Computed values

AlInMnO<sub>4</sub> (Imma), neutral oxygen vacancy defect (next to 2 Al, 1 In and 1 Mn), cell size N<sub>atoms</sub> = 28 by DFT-PBE (remark: not the ground state) -> net spin magnetization integrated over the cell 20 Bohr magnetons, max. atomic spin moment m<sub>s</sub> 4.578 Bohr magnetons
Ge<sub>5</sub>Si (P3m1), (11-20) slab, 6.1 Å slab, dangling bonds saturated with H by PET-OMat-S (machine-learned potential) -> surface energy referenced to the bulk and molecular H<sub>2</sub> 0.208 J/m²
MgPb<sub>2</sub>SeTe<sub>2</sub> (I4mm), (110) slab, film thickness 9.4 Å by DFT (r2SCAN) -> specific surface energy 0.2 J/m²
GaBP2 (P3m1), Ge substituting for Ga, 1 in 9 by DFT-PBEsol -> lattice constant a 3.485 Å, c-axis length 5.914 Å, ⟨d<sub>NN</sub>⟩ (dopant site, 4-fold coordination) 2.281 Å, change in average atomic volume -0.047 %